DFT results

Within r²SCAN, intermetallic Ba<sub>2</sub>PdPt<sub>3</sub>In<sub>4</sub> (space group P-4m2, #115) is found to have an ε<sub>2</sub>^inter(3 eV) of 7.9 and an ε<sub>2</sub>^inter(5 eV) of 5.3.

Within r²SCAN, intermetallic ZrCoNiGa (space group F-43m, #216) is found to have an ε<sub>2</sub>^inter(3 eV) of 15 and an ε<sub>2</sub>^inter(5 eV) of 12.